Computed values

C10H12N2 (space group P21/c) by r2SCAN+D3(BJ) -> minimum first-shell distance around H 1.014 angstrom, distance from hydrogen to the furthest atom in its first coordination sphere 1.095 angstrom